Calculated properties

interstitial H near the interface of HfO2 on In-terminated InP(001) (1.3 Å into the InP from interface 2, the lower cation-terminated (001) face of InP against HfO2, bonded to 1 O at charge +1, bonded to 1 Hf + 1 In at charge -1) was studied in HSE (remark: one site in one model; one charge is only metastable; its depth differs with its charge; this method missed its lab check; includes rebonding), where its vertical level above valence band of InP (charge 0 to +1) equals 0.79 eV, its relaxation energy after the vertical transition (charge 0 to +1) equals 2.46 eV and its mass-weighted displacement ΔQ between the charge states (+1/0) equals 8.9 amu^½ Å.
interstitial H near the Al₂O₃/In-terminated InP(001) interface (0.3 Å into the InP from interface 2, the lower cation-terminated (001) face of InP against Al2O3, bonded to 1 O at charge +1, bonded to 1 O at charge -1) was studied in HSE (remark: one site in one model; one charge is only metastable; includes a wider rearrangement of the stack; the H stays a proton, with its electrons on the stack's own atoms; not converged with the cell's size; this method missed its lab check; includes rebonding), where its vertical level above valence band of InP (charge -1 to 0) equals 1.14 eV, its relaxation energy after the vertical transition (charge -1 to 0) equals 0.58 eV and its mass-weighted displacement ΔQ between the charge states (0/-1) equals 10.8 amu^½ Å.